DFT results

GaAl2P2As (I-4m2); r2SCAN; formation energy -0.62 eV per atom
AlSe (R3̄m); r2SCAN (remark: doubtful: it includes the strain energy of another functional's geometry); formation energy -0.83 eV per atom
TaAuF₆ (P4₂/mcm); BLYP (remark: doubtful: it includes the strain energy of another functional's geometry); formation energy -2.58 eV per atom
Ag₂KPTe₄ (I4̄2m); r2SCAN+D4; formation energy -0.24 eV per atom
AlInSe₃ (Cc); HSE06; formation energy -0.82 eV per atom
Mg2HgZnS4 (P-4m2); HSE06 (remark: doubtful: it includes the strain energy of another functional's geometry); formation energy -1.08 eV per atom
Sr₃BaSb₂O (I4mm); SevenNet-0 (machine-learned potential); formation energy -1.61 eV per atom
Al₃Ga₂InP₆ (P3m1); vdW-DF3-opt2; formation energy -0.47 eV per atom
BaBi2O6 (P-31m); r2SCAN; formation energy -1.50 eV per atom
ZnPtAuHf (F4̄3m); MACE-MPA-0 (machine-learned potential); formation energy -0.64 eV per atom
Ga₃IrLa (I4mm); SevenNet-0 (machine-learned potential); formation energy -0.70 eV per atom
InCuNiRh (F4̄3m); AM05; formation energy -0.13 eV per atom
In₃BiTe₆ (R3m); r2SCAN+rVV10; formation energy -0.34 eV per atom
In₆BP₄As₃ (R3m); r2SCAN+rVV10; formation energy -0.17 eV per atom
FrRb2Ag3Sb2 (R-3m); MS2; formation energy -0.31 eV per atom
AlIn₃Sb₂As₂ (R3m); optB88-vdW (remark: doubtful: it includes the strain energy of another functional's geometry); formation energy -0.17 eV per atom
SnSiSe₃ (P2₁/c); rVV10; formation energy -0.41 eV per atom
Ag₃ScY (Cmcm); r2SCAN+D3(BJ)-ATM+SOC; formation energy -0.28 eV per atom
Al₃Cu₂PtRh₂ (Cmm2); LDA; formation energy -0.57 eV per atom
Cd₂Pd₃ (I4/mmm); RPA@r2SCAN; formation energy -0.43 eV per atom
Ca3Ag2Ge (P4/mmm); r2SCAN+SOC; formation energy -0.41 eV per atom
AlB2-type HfB₂; WC (remark: doubtful: it includes the strain energy of another functional's geometry); formation energy -1.14 eV per atom; vs observed: formation enthalpy -80 kcal/mol (298 K)
TiZrHfSeS₅ (Cm); rev-vdW-DF2 (remark: doubtful: it includes the strain energy of another functional's geometry); formation energy -1.61 eV per atom
BaPt2P4 (Immm); HSE06; formation energy -0.82 eV per atom